compound  symmetry  system  functional  remark  result
BrPPbZr  -  2D sheet, in-plane strain: +2.4%, biaxial  GGA-PBEsol  -  density of states within about 0.2 eV of the Fermi level 0.446 states/eV per atom; energy relative to the unstrained cell 7.757 meV/atom; mean in-plane stress, positive in tension 1.976 N/m
AuY  Pm-3m  using the YCu cell parameters  GGA-PBE  -  density of states within about 0.2 eV of the Fermi level 0.622 states/eV per atom; mean Fermi velocity 6.151 10⁵ m/s
hcp lanthanum  P63/mmc  -  GGA-PBEsol  doubtful  density of states within about 0.2 eV of the Fermi level 1.828 states/eV per atom
HgLi  P-6m2  -  GGA-PBEsol  -  density of states within about 0.2 eV of the Fermi level 0.430 states/eV per atom; mean Fermi velocity 9.253 10⁵ m/s
Mo2NbW  C2/m  using the TaNbMo2 cell parameters  GGA-PBEsol  -  density of states within about 0.2 eV of the Fermi level 0.454 states/eV per atom; mean Fermi velocity 7.278 10⁵ m/s; Drude plasma energy (mean over directions) 7.294 eV; resistivity times mean free path, ρλ (mean over directions) 8.351 10⁻¹⁶ Ω m²
ordered PtGe0.5Si0.5  Pmn21  -  GGA-PBEsol  -  density of states within about 0.2 eV of the Fermi level 0.235 states/eV per atom
ClIn2Sb  R-3m  at 2 GPa  PW91  -  density of states within about 0.2 eV of the Fermi level 0.525 states/eV per atom
Cd3ZnSe4  R-3m  -  WC  -  density of states within about 0.2 eV of the Fermi level 0.298 states/eV per atom